DFT results

Crystal; Space group; Method; Theoretical bandgap [eV]
ordered Mg0.25Hg0.25Cd0.5Se; I-42m, tetragonal; HSE06; 1.6